DFT results

At the r2SCAN on HSE06 geometries level, Nb on Zr's site next to a vacancy of O in monoclinic ZrO2 (P21/c) (charge +2, spin 1/2, on the O site with 3 Zr at a mean 2.09 Å, about C1 symmetry, nucleus: Nb with 6 O at 1.93 to 2.24 Å, part of the defect and with the most spin) (remark: transition-metal guests' couplings missed their lab check; much of the isotropic part may be the PAW potential's error; the PAW potential put a test molecule's isotropic part far off; the orbital term is left out, and may be large; in a test radical the isotropic part was over 25% off the all-electron value) shows a ⁹³Nb Fermi contact hyperfine coupling a_iso of 110 MHz.